Computed values

Ta3NbRu6 (Amm2) by MACE-MPA-0 (machine-learned potential) => shear modulus (Hill average) 54.86 GPa, Young's modulus (Hill average) 150.9 GPa, highest zone-centre vibration of the computed cell 226.0 cm⁻¹, energy of mixing from Ta2Ru3 and Nb2Ru3 in the I4/mmm structure -5.442 meV/atom, Poisson's ratio (Hill average) 0.376, longitudinal speed of sound in a polycrystal 4.601 km/s
CdHgS2 (R3m), zinc incorporated on the mercury sublattice (Zn_Hg), 1 out of 7 by r2SCAN => lattice constant a 4.154 Å, lattice constant c 20.30 Å, mean distance from the doped site to its 4 nearest neighbours 2.354 Å, change in volume per atom -2.088 %
(001)-oriented SrMgAu surface (Pnma), d_slab = 13.4 Å by MS1 => work function 2.46 eV
ZrAg4 (I4/m) by PBEsol => formation energy -0.08 eV/atom
RuCo3Ni3 (R3m) by SevenNet-0 (machine-learned potential) => volume 11.4 Å³/atom
Ba3CaIr2O9 (P-3m1) by MS-PBEl => density of states within about 0.4 eV of the Fermi level 0.363 states/eV per atom, spin polarisation near the Fermi level -10.61 %, largest spin moment on one atom 1.117 μB
HfSiC2 (P63mc), aluminum incorporated on the silicon sublattice (Al_Si) (site 1 of 2), 8.33% Al-doped by DD-r²SCANH (remark: doubtful: the k-mesh, or the interpolation on it, may be too coarse) => net spin moment of the cell 1 μB, largest spin moment on one atom 0.108 μB
IrSn (P-3m1), Fe substituting for Sn, 1 in 18 by r²SCAN+rVV10 (remark: doubtful) => net spin moment of the cell 4.331 μB
LuScMn4C4 (F222) by r2SCAN => lattice constant a 6.203 Å, lattice constant b 8.092 Å, lattice constant c 8.607 Å, density 7.499 g/cm³, mean distance to the nearest neighbour 1.989 Å, mean distance from Mn to its 4 nearest neighbours 1.934 Å
VMn2Zn (P4/mmm) by PBEsol+DMFT => largest lasting moment of a d shell in the paramagnet 2.238 μB, largest instantaneous moment of a d shell 2.883 μB
(100)-oriented WPt3 surface (Pmmn), d_slab = 4.5 Å by optB88-vdW => work function 5.67 eV
(100)-oriented CaSc2Zn9 surface (C2/m), d_slab = 8.5 Å by HISS (remark: doubtful: it includes the strain energy of another functional's geometry) => surface energy 1.29 J/m2
Sc8C3Se4O (R-3m) by r2SCAN => lattice constant a 6.981 Å, lattice constant c 18.24 Å
In2Te5(II) (C2/c), sheet, 3 layers by HSE06+D3(BJ) => calculated smallest direct gap 1.513 eV
V3C (Cmcm), (010) surface, 12.6 Å film by r²SCAN+rVV10 => density of states within about 0.2 eV of the Fermi level 0.734 states/eV per atom
SrNiAl2 (Cmcm) by PBEsol => bulk modulus 59 GPa
In3Al2N2P3 (Imm2), (100) surface, 5.6 Å film by r²SCAN+D3(BJ) => surface energy 1.15 J/m2
SrCa3Mg (Pm-3m), europium incorporated on the strontium sublattice (Eu_Sr), 1 out of 6 by PBEsol => mean distance from the doped site to its 14 nearest neighbours 3.857 Å, change in volume per atom -1.015 %
Ag2Cu5 (I4/mmm) by PBEsol => lowest optical phonon at the zone centre (negative if imaginary) 73.75 cm⁻¹
V2PtSi2 (P4/mbm), Hf substituting for V, 1 in 12 by PET-OMat-S (machine-learned potential) => substitution energy -0.74 eV
La2IrGe3 (P6/mmm), Hf substituting for La (next to 12 Ge), 1 in 8 by r2SCAN => density of states within about 0.4 eV of the Fermi level 0.385 states/eV per atom
Pd5Ni (P4/mmm), (110) surface, 7.7 Å film by HISS (remark: doubtful: it includes the strain energy of another functional's geometry) => surface energy 1.34 J/m2
cubic spinel ZnGa2O4, selenium incorporated on the oxygen sublattice (Se_O), 1 out of 16 by HSE06 (remark: doubtful: it includes the strain energy of another functional's geometry) => substitution energy 4.68 eV
Ir2CoZn (P4mm) by SevenNet-l3i5 (machine-learned potential) => lowest optical phonon at the zone centre (negative if imaginary) 101.9 cm⁻¹